Calculated properties

OH-terminated α-cristobalite SiO₂(101) with 4.9 single Si-OH groups per nm², band of the bend of OH bonded to Si (mixed with the Si-O stretch of OH bonded to Si; motion of the slab's own bonds; the higher in wavenumber of 2 such; one mode per cell) at the reacting site after the step O-HfCl3* + H2O2 → O-HfCl2(OOH)* + HCl (earlier: HfCl4 binds at O-H and loses Cl as HCl), simulation cell of 1.6 nm² by r2SCAN+rVV10 (remark: the product may have lower forms) → share of the assigned vibration in the band 41 %